[HISS] cubic Y2O3 (space group Ia-3, No. 206), Sb dopant on an Y site, on the Y site with 6 O neighbours at a mean 2.28 Å, net spin 0 μB at charge +2 and 1 μB at charge +1 (remark: one charge is never the lowest (negative U); the host also self-traps holes; such values missed their lab check): vertical emission energy if radiative (hole capture at charge +1) = 2.44 eV, vertical photoionization energy (hole release from charge +2) = 5.80 eV
[RPBE//r2SCAN+rVV10] otherwise clean AlAs(110), reaction PHC(CH3)3* → PH* + H* + CH2C(CH3)2(g) (β-hydride elimination; the group's β H atom goes to a surface As atom that is bonded to its site) at two bonded surface atoms (Al-PHC(CH3)3 and As-H), 1.36 nm² cell (remark: not checked against measurements): reaction energy (to the separated products) = 2.05 eV, reaction energy (to the adsorbed products, before desorption) = 2.45 eV, desorption energy of the gaseous product = -0.40 eV
[DFT (r2SCAN)] amorphous In-Zn-O with In:Zn = 5:1, O atom (of a hydroxyl; neighbours In at 2.17 Å (which has 5 O), In at 2.25 Å (6 O), In at 2.28 Å (6 O); H at 0.995 Å; 0.99 Å from the defect) at interstitial H (charge -1; as a hydroxyl; nearest metals In at 2.6 Å, In at 2.6 Å, In at 2.7 Å, Zn at 2.9 Å and In at 2.9 Å) (remark: not checked against measurements; a learned potential made the glass; it may ionize in a larger cell; metals trap two of the electrons, and in HSE06 such forms are almost never as stable as charge +1; includes a lasting rearrangement of the glass; without the cell's charged background, about 0.2 eV higher per unit of positive charge; with the core hole its sign may differ): initial-state O 1s binding-energy shift (relative to its element's mean in the defect-free film) = 0.93 eV, initial-state O 1s binding-energy shift (relative to the same atom without the defect) = 0.94 eV
[DD-PBE0 on HSE06 geometries] 4H-SiC, Ge dopant on a Si site adjacent to a vanadium dopant on a Si site, 4H polytype, charge 0, spin 1/2, on the hexagonal site of Si and the quasi-cubic site of Si, about Cs symmetry: net spin on all the C atoms = -0.05 electrons, net spin on all the Ge atoms = 0.00 electrons, net spin on all the Si atoms = 0.07 electrons, net spin on all the V atoms = 0.98 electrons
[ωB97M-V/SMD//B3LYP-D4 with no outer waters and a literature proton hydration energy] [Mg(C2H3O2)(H2O)5]⁺(aq) = [Mg(C2H3O2)(OH)(H2O)4](aq) + H⁺(aq), ligand, in any protonation state: acetate (remark: this method missed its lab check; the method's mean absolute error on like measurements is 4.1 log units): pKa at 25 °C = 12.7, standard Gibbs energy of reaction at 25 °C = 72.4 kJ/mol
[hybrid DFT (HSE06)] Si on C's site near the interface of nitrided SiO2 on the polar faces of 4H-SiC, 3.8 Å into the 4H-SiC from interface 1, the Si face, (0001), of 4H-SiC against nitrided SiO2, at a site bonded to 4 Si (remark: one site in one model): net spin moment (charge state +1) = 1 μB, length of the Si atom's shortest bond, to Si (charge state +1) = 2.178 Å, intrinsic atomic orbital (IAO) charge of the Si atom (charge state +1) = -0.11 e, largest Hirshfeld spin of one atom, on Si (charge state +1) = 0.22 μB
[ωB97X-D3(BJ)] transition state of the gas-phase ligand exchange Nb(N(CH3)2)5 + SiH2Cl2 → Nb(N(CH3)2)4Cl + SiH2ClN(CH3)2, singlet path: magnitude of the imaginary frequency = 40 cm-1, total Hirshfeld charge on the first reactant's atoms = 0.26 e
[DFT (r2SCAN)] low-density amorphous InGaZnO4 (5.24 g/cm³), Ga atom (bonded to 5 O; 3.09 Å from the defect) at an O vacancy with one H 4.2 Å away (charge -1; as H on metal; the missing O was bonded to 2 In and 1 Zn; the metals nearest to the vacant site are In at 1.6 Å, In at 1.8 Å, Zn at 2.2 Å, Zn at 2.6 Å and In at 3.4 Å) (remark: not checked against measurements; a learned potential made the glass; metals trap two of the electrons, and in HSE06 such forms are almost never as stable as charge +1; without the cell's charged background, about 0.2 eV higher per unit of positive charge; with the core hole its sign may differ): initial-state Ga 1s binding-energy shift (relative to its element's mean in the defect-free film) = -0.29 eV, initial-state Ga 1s binding-energy shift (relative to the same atom without the defect) = 0.28 eV
[hybrid DFT (HSE06)] a regular Si-Si bond with added Cl near the interface of SiO2 on Si0.75Ge0.25(001) strained to Si, 1.6 Å into the Si0.75Ge0.25 from interface 1 (remark: one site in one model; the passivant doesn't stay bonded at the defect; the defect moves or rebonds away from this site; its depth differs with its charge; not checked against measurements): passivation reaction energy (negative if exothermic) exchanging atoms with Cl2 molecules (Fermi level at mid-gap of Si0.75Ge0.25) = -0.18 eV, passivation reaction energy (negative if exothermic) from HCl, releasing 1/2 H2 (Fermi level at mid-gap of Si0.75Ge0.25) = 0.80 eV
[r2SCAN-D4//ωB97X-D3(BJ)] the gas-phase protolysis Ta(CH3)3Cl2 + CH3OH → Ta(CH3O)(CH3)3Cl + HCl (remark: the same calculation in ωB97M-V missed its lab check on activation energies): activation enthalpy at 298 K (from separated reactants, singlet path) = 7.0 kJ/mol
[hybrid DFT (HSE06)] V_Si near the interface of SiO2 on strain-relaxed Si0.5Ge0.5(001), 1.8 Å into the Si0.5Ge0.5 from interface 2, at a site bonded to 1 Ge + 1 O + 2 Si, Fermi level at the VBM of Si0.5Ge0.5, against Si (remark: one site in one model; the defect moves or rebonds away from this site; not checked against measurements): formation energy (charge +2) = 3.05 eV
[BEEF-vdW on rev-vdW-DF2 geometries] pristine AlN(10-10), ordered monolayer of the thiol C2H6S (R-SH → RS* + H*, R = ethyl, H* on a surface anion), 4.32 molecules per nm², 2 per cell (remark: this kind of calculation missed its lab check; such changes were mostly too negative): change in work function on coating (the step in the vacuum level, with no band bending) = -0.38 eV
[DFT (r2SCAN)] InAlP2(P-4m2):O_P 3.12%, 6.8×10²⁰ cm⁻³, ordered alloy, periodic array of neutral dopants, at the undoped r2SCAN lattice (remark: not checked against measurements): mean linear lattice strain if the cell were freed = -0.347 %, lattice strain along c if the cell were freed = 0.460 %, lattice strain perpendicular to c if the cell were freed = -0.751 %, linear lattice strain per dopant density = -5.10 Å³, calculated change in the band gap from the dopants' lattice strain alone = -0.060 eV
[r2SCAN+rVV10] HfSiO4 glass, reaction Hf-O + CH3OH → Hf-OCH3 + H-O of one molecule with one Hf-O bond, at one 2.02 Å bond picked as typical, with the attacked Hf bonded to 6 O, and the leaving O to 3 Hf at angles of 113° and 147° to the bond (remark: this method missed its lab check on reaction energies; a learned potential made the glass; other bonds change too; the search is unsure in glasses with a metal; the attacked bond doesn't fully break): reaction energy (from the free gas and the empty glass, negative if favourable) = 0.42 eV
[HSE06 on r2SCAN geometries] amorphous Ga-Zn oxide (Ga:Zn = 1:1), Ga atom (bonded to 5 O; 3.26 Å from the defect) at an O vacancy holding one H (charge -1; as H on metal; the missing O was bonded to 1 Ga and 3 Zn; nearest metals Zn at 1.7 Å, Zn at 1.9 Å, Ga at 2.2 Å, Zn at 2.6 Å and Ga at 3.2 Å) (remark: such values missed their lab check; a learned potential made the glass; metals trap two of the electrons): quadrupole coupling C_Q of ⁷¹Ga = -14.8 MHz
[PBEsol on HSE06 geometries] monoclinic ZrO2, Ga–La complex (Ga_Zr–La_Zr), charge -1, spin 1/2, about C1 symmetry, nucleus: O with 1 O at 2.12 Å and 3 Zr at 2.14 to 2.18 Å, with the most spin (remark: this charge is never the stable one): isotropic ¹⁷O hyperfine coupling a = -49.8 MHz, axial ¹⁷O hyperfine coupling b (A∥ = a + 2b) = -71.9 MHz, quadrupole coupling eQVzz/h of ¹⁷O = -6.02 MHz, net spin on the atom (in its Voronoi cell) = 0.454 electrons